an O vacancy in a stack of monoclinic HfO2(001) between TaC(001) electrodes, 4.6 Å from the electrode's outer plane at interface 1, in the monoclinic HfO2, at a site bonded to 3 Hf, 7.5×10¹³ per cm² by LAK (remark: one site in one model; not checked against measurements) -> defect formation energy for electrons exchanged with the electrode Fermi level, with respect to O2 molecules 6.51 eV, O scavenging energy with the electrode interior taking up this site's O interstitially (negative = energy gain) 8.19 eV, ΔE_scav for O from this site into a C vacancy already present in the electrode (< 0 favourable) 3.85 eV, energy change on moving this site's O atom to the closer interface (negative if energetically favorable) 2.31 eV